Crystal & System & Method & Remark & Result \\
\hline
the reaction Si2H6* → SiH3SiH2* + H* on Rh(111) precovered with 1.9 acac per nm² & 1.57 nm² cell, acac: acetylacetonate & optB88-vdW//rev-vdW-DF2 & not checked against measurements; an adsorbed state may be short-lived; only a state on top of the layer, and a chemisorbed one may have been missed; it may split as it lands; a bond is so stretched that an adsorbate may be little more than its pieces & reaction energy with each species adsorbed separately -3.64 eV \\
elementary step CCHCHCHC(C)CHC* → CCHC(C)CHCHCC* + H* on O-covered Ru(0001) with 3.9 preadsorbed O atoms per nm² & in-plane cell area 1.02 nm² & rev-vdW-DF2 & not checked against measurements; the layer rearranges into a higher form than its reference, and a lower one may exist & reaction energy with each species adsorbed separately 0.99 eV \\
bare W(110) surface & reaction [C4H7O]* + Ru(tmm)(CO)3 → [C4H7O]Ru(tmm)(CO)2* + CO (Ru(tmm)(CO)3 = tricarbonyl(trimethylenemethane)ruthenium) at a full inhibitor layer of butanal (bound by butanal → C4H7O* + ½ H2; 4.0 per nm²), less one molecule per cell,, A = 1.48 nm² per cell & optB88-vdW//r²SCAN+rVV10 & not checked against measurements & reaction energy from the separated reactants to the adsorbed products -0.64 eV; E(separated products) − E(separated reactants) 0.57 eV \\
TiN(111), with a full layer of O in the places of the next N, and H on one O in three, carrying the product of O-H* + RuO4 → O* and (RuO4·H)* & reaction RuO3(OH)* + H2 → RuHO3* + H2O, A = 0.93 nm² per cell & RPBE//r²SCAN+rVV10 & not checked against measurements; the reference surface relaxed to a lower form & reaction energy from the separated reactants to the adsorbed products -0.67 eV; E(separated products) − E(separated reactants) 0.06 eV; product desorption energy 0.73 eV \\
the reaction AlFI2* → AlI2* + F* on Al-terminated γ-TiAl(110) & - & optB88-vdW//rev-vdW-DF2 & this method puts whole depositions too far uphill & reaction energy with each species adsorbed separately 0.33 eV \\
Si2H6* → 2 SiH3* on F-precovered Mo(110) (10.7 F/nm²) & in-plane cell area 1.12 nm² & optB88-vdW//rev-vdW-DF2 & not checked against measurements; the layer rearranges into a higher form than its reference, and a lower one may exist; an adsorbed state may be short-lived; it may split as it lands; the layer has a lower arrangement that the search missed & reaction energy with each species adsorbed separately -2.57 eV \\
the reaction SiI2N(CH3)2* → SiIN(CH3)2* + I* on Si-terminated NbSi2(10-12) & - & optB88-vdW//rev-vdW-DF2 & not checked against measurements & reaction energy with each species adsorbed separately -0.66 eV \\
surface reaction C2H4(ads) → CH2CH(ads) + H(ads) on Al/Sc-terminated Al3Sc(111) initially covered with 13.8 N adatoms per nm² & in-plane cell area 1.16 nm² & RPBE//rev-vdW-DF2 & not checked against measurements; the surface itself rearranges; the layer rearranges into a lower form than its reference; the layer rearranges into a higher form than its reference, and a lower one may exist; the layer has a lower arrangement that the search missed; the layer is metastable & reaction energy with each species adsorbed separately -0.26 eV \\
*CF3C(O)CC(CF)O → *CC(O)CC(CF3)O + *F on theta-CuAl2(001) (Al-terminated) & - & optB88-vdW//rev-vdW-DF2 & not checked against measurements; the surface itself rearranges & reaction energy with each species adsorbed separately -1.92 eV \\
amorphous Si3N4 with 4.3 NH2 and 4.3 NH per 100 Å² of surface & reaction N-H* + SiHCl3 → N-SiHCl2* + HCl, A = 1.16 nm² per cell & optB88-vdW//r²SCAN+rVV10 & not checked against measurements; its edge-sharing tetrahedra may be unusually reactive; one patch of a glass that a learned potential made; the adsorbed by-product has given its proton to another atom; the slab has a lower form & reaction energy from the separated reactants to the adsorbed products -1.01 eV; product desorption energy 0.81 eV \\
elementary step SiH3N(CH3)2* → SiH2N(CH3)2* + H* on the Ru/Si-terminated (110) surface of RuSi in the CsCl structure type & - & rev-vdW-DF2 & not checked against measurements & reaction energy with each species adsorbed separately -0.07 eV \\
the reaction SiC* → C* + Si* on Ni-terminated δ-Ni2Si(100) (axes b < a < c) & - & rev-vdW-DF2 & not checked against measurements; the surface itself rearranges & reaction energy with each species adsorbed separately -0.02 eV \\
hydroxylated m-ZrO2(-111) with 4.5 bridging OH groups per nm² & reaction O-H* + (O)2Zr(C5H5)(NMe2)* → (O)3Zr(C5H5)* + HNMe2 (later ligand exchange; following O-H* + ZrCp(NMe2)3 → O-Zr(C5H5)(NMe2)2* + HNMe2 and then O-H* + O-Zr(C5H5)(NMe2)2* → (O)2Zr(C5H5)(NMe2)* + HNMe2; the grafted Zr is bonded to three O of the surface), A = 1.33 nm² per surface cell & r²SCAN+rVV10 & not checked against measurements & ΔE_rxn (separated products) 1.47 eV; reaction energy ΔE before by-product desorption, products adsorbed 0.39 eV; E_des of the gaseous product 1.08 eV \\
AlN(0001), with NH2 on three in four of the top Al atoms and NH3 on the rest & reaction Ru(dmbd)(CO)3 → Ru(dmbd)(CO)2* + CO (Ru(dmbd)(CO)3 = tricarbonyl(2,3-dimethylbutadiene)ruthenium), 1.00 nm² cell & rev-vdW-DF2//r²SCAN+rVV10 & not checked against measurements; the polar slab has an unscreened field & reaction energy from the separated reactants to the adsorbed products 0.78 eV; E(separated products) − E(separated reactants) 0.98 eV; E(separated products) − E(separated reactants), with the surface annealed 0.75 eV; product desorption energy 0.20 eV \\
methylated amorphous SiO2 with 2.8 × 10¹⁴ Si-CH3/cm² and 1.4 × 10¹⁴ OH/cm² (SiOCH model) & reaction O-H* + SiH4 → O-SiH3* + H2, A = 1.45 nm² per cell & rev-vdW-DF2//r²SCAN+rVV10 & not checked against measurements; one patch of a glass that a learned potential made; the slab may have a lower form & reaction energy from the separated reactants to the adsorbed products -0.96 eV; E(separated products) − E(separated reactants) -0.92 eV; product desorption energy 0.05 eV \\
a-MoO3 with 4.1 OH/nm² (Mo native oxide model) & reaction Ru(dmpd)2 → C14H21Ru* + H* (by C-H scission; Ru(dmpd)2 = bis(2,4-dimethylpentadienyl)ruthenium), A = 1.46 nm² per cell & HSE06-D3(BJ)//r²SCAN+rVV10 & not checked against measurements; one patch of a glass that a learned potential made & reaction energy from the separated reactants to the adsorbed products -0.61 eV \\
Ir(111) with 3.9 F per nm² on its terrace & etch step *IrF5 + *F → IrF6(g) (the Ir is an adatom, and takes F from the terrace), 1.02 nm² cell & RPBE//r²SCAN+rVV10 & not checked against measurements & reaction energy to the adsorbed product in its most stable configuration found -0.03 eV \\
a-SiCN:H with 39 at.% H (modeled as Si36N22C28H54) & reaction Si-C + NH3 → Si-NH2 + H-C of one molecule with one Si-C bond, scission of one 1.96 Å bond chosen for its low-lying transition state, with 1 N and 3 C around the attacked silicon and 1 H and 3 Si around the leaving carbon, whose other bonds lie 102°, 111° and 121° from it & rev-vdW-DF2 on r²SCAN+rVV10 geometries & the same calculation in r2SCAN+rVV10 missed its lab check on reaction energies; the glass is a bond-switching model & energy of reaction from the separated gas molecule and glass, negative when energetically favored -0.59 eV \\
reaction acac* → CH3C(O)CHC(CH2)O* + H* on Ni/Si-terminated NiSi(010) (axes b < a < c) & acac: acetylacetonate & RPBE//rev-vdW-DF2 & not checked against measurements & reaction energy with each species adsorbed separately 0.07 eV \\
amorphous Al2O3 with 7.2×10¹⁴ OH/cm² & reaction O-H* + Mo(MeCp)(CO)2(NO) → O-Mo(CO)2(NO)* + MeCpH (Mo(MeCp)(CO)2(NO) = dicarbonyl(methylcyclopentadienyl)(nitrosyl)molybdenum) at a full inhibitor layer of bis(dimethylamino)dimethylsilane (bound by SiMe2(NMe2)2 + H* → SiC4H12N* + C2H7N; 1.8 per nm²), A = 1.11 nm² per cell & ωB97M-V//r²SCAN+rVV10 & not checked against measurements; one patch of a glass that a learned potential made; the slab has a lower form & reaction energy from the separated reactants to the adsorbed products 1.56 eV; E(separated products) − E(separated reactants) 1.27 eV \\
a-Sc2O3 & reaction Sc-O + H2O → Sc-OH + H-O of one molecule with one Sc-O bond, attack on the Sc of an ScO6 unit at one 2.02 Å bond chosen for a low saddle point, leaving O shared by 3 Sc at 98° and 123° to that bond & PBE0-D3(BJ) on r²SCAN+rVV10 geometries & the same calculation in r2SCAN+rVV10 missed its lab check on reaction energies; a learned potential made the glass; other bonds change too; the search is unsure in glasses with a metal; the attacked bond doesn't fully break & energy of reaction from the separated gas molecule and glass, negative when energetically favored -0.74 eV \\
bare Cu(111) surface & reaction Ta(NMe2)5 → Ta(NMe2)4* + NMe2* (Ta(NMe2)5 = pentakis(dimethylamido)tantalum) at a full inhibitor layer of butanethiol (bound by BuSH → C4H9S* + ½ H2; 6.1 per nm²), less one molecule per cell,, A = 1.48 nm² per cell & optB88-vdW//r²SCAN+rVV10 & not checked against measurements; a product has no bond to the surface, and might desorb; a surface atom is drawn up, over an unknown barrier & reaction energy from the separated reactants to the adsorbed products 1.29 eV \\
F-covered Ti(0001) (0.8 F atoms per nm² on the terrace) & etch step *TiF2 + *F → TiF3(g) (the Ti is an adatom, and takes F from the terrace), surface area of 1.19 nm² per cell & RPBE//r²SCAN+rVV10 & not checked against measurements; its electronic state is in doubt; r2SCAN+rVV10's magnetism here may be an artefact; the open-shell product is less sure & ΔE_rxn (to separated products) 2.92 eV; desorption energy (E_des) of the gas-phase product 2.39 eV \\
F-terminated Si(110) (one F per surface Si atom) & etch step (*Si)SiF3 → *SiF + SiF2(g) (SiF2 leaving; once the site has reacted with 2 F2), simulation cell of 1.25 nm² & HSE06-D3(BJ)//r²SCAN+rVV10 with a ωB97M-V cluster correction & r2SCAN+rVV10 missed its lab check on desorption; may include the relief of strain in an etched pit & reaction energy ΔE with the products at infinite separation 0.89 eV; desorption energy of the gas-phase product 0.20 eV \\